DFT results

SevenNet-l3i5 (machine-learned potential) gives orthorhombic Ba₂Sn₂S₃O₃ [Fmmm] (remark: doubtful: the cell and its end members may not have kept one structure) an energy of mixing from BaSnO3 and BaSnS3 in the Pm-3m structure of 153.7 meV/atom.